First-principles data

1. Al2O3 [Cmc21]: a calculation of effective masses (r2SCAN on HSE06's structure, without spin-orbit coupling) m_h* along the lightest direction 3.04 m_0, m_h* along the heaviest direction 8.85 m_0, VB1–VB2 splitting at the VBM 0.11 eV, closest approach in energy of the next band to the lowest conduction band in the vicinity of the CBM 4.32 eV, smallest energy separation to the next band among states near the valence band maximum 0.00 eV
2. Li5InO4 [C2/m, #12]: r2SCAN+rVV10 ρ 3.93 g/cm3, cohesive energy 4.21 eV per atom
3. NaAsF6 [Fm-3m, #225]: r2SCAN ρ 2.74 g/cm3, decomposition energy ΔE_d (compound minus competing phases) 10 meV per atom, cohesive energy 3.73 eV per atom
4. CsRbBr5Cl [Pmn21]: r2SCAN r2SCAN-calculated ε_inf 3.46
5. half-Heusler HfIrSb: r2SCAN+rVV10 ρ 13.21 g/cm3, decomposition energy ΔE_d (compound minus competing phases) -273 meV per atom, cohesive energy 6.72 eV per atom
6. NaSc3Bi2Te2 [R-3m, #166], pair: Bi Te: PET-MAD, in a cluster expansion on structures that the potential relaxed and DFT didn't order–disorder transition temperature from an MLIP-based cluster expansion 3086 K, anti-site defect concentration at T = 1000 K (MLIP-trained CE) 1.3 %, E_ord (MLIP-CE) 91 meV per atom
7. Cs2ZnH4 [Pnma, #62]: r2SCAN+rVV10 theoretical smallest direct band-gap energy E_g,dir 4.37 eV
8. InGeBr3 [R-3, #148]: the Bethe-Salpeter equation (on r2SCAN's bands) Bethe-Salpeter binding energy E_b of the first singlet exciton 0.518 eV, splitting between the lowest singlet and the lowest bright exciton 0.000 meV, total oscillator strength of the first bright excitonic transition 3.78 per nm³, polarization-maximized oscillator strength of the lowest bright excitonic transition 11.3 per nm³, energy of the lowest singlet exciton relative to the lowest triplet 514.7 meV
9. LiCdBS3 [P-6]: G0W0@r2SCAN (with r2SCAN's spin-orbit coupling added) smallest direct bandgap in single-shot GW (G₀W₀) with spin–orbit effects 2.29 eV, theoretical minimum direct gap minus fundamental gap from G0W0 with spin-orbit coupling 0.00 eV
10. Pb2TeI2 [P-3m1]: vdW-DF3-opt2 net magnetic moment μ 0.0 μ_B/atom
11. AcRu2As2 [I4/mmm, #139]: r2SCAN+rVV10 volume per atom 20 Å3/atom
12. YNiGa4Ge2 [R-3m, #166]: r2SCAN+rVV10 spectral width of the hyperbolic region 0.00 eV, C* value in CIELAB colour space 1, lightness L* 79, a* 0.00, CIELAB b* 1, smallest eigenvalue of the plasma frequency tensor 2.98 eV